formula  symmetry  case  theory  remark  ionization potential [eV]
Pb$_2$SBr$_2$  Cmcm, No. 63  two-dimensional (2D) nanosheet, 2-layer  HSE06  -  5.75
CaMnCl6  -  sheet  PBEsol  -  7.74
C3N2H4I  C2/m  sheet, 2 layers  HSE06+D3  -  6.18
In$_5$N$_4$P  R3m, No. 160  (11$\bar{2}$0) surface plane, d$_{slab}$ = 5.4 Å  r²SCAN+D4+SOC  -  5.12
Cd3Hg2S4Te  Imm2  (100) surface, 8.5 Å film  r²SCAN+D3(BJ)  -  5.57
stannite-type Cu$_2$CdSiTe$_4$  -  (100) surface plane, d$_{slab}$ = 15.2 Å  LDA  -  5.30
BiAs$_3$Se$_6$  P2$_1$/m, No. 11  (010) surface plane, d$_{slab}$ = 3.8 Å  LDA  -  5.54
Tl$_2$MnSnTe$_4$  I$\bar{4}$2m, No. 121  (100) surface plane, d$_{slab}$ = 12.6 Å  HISS  not the ground state  5.96